Ge₂SiSn (P3m1, No. 156), (0001) biaxial strain, ε = +1%
functional: DFT-r2SCAN
average volume per atom: 25.3 A^3/atom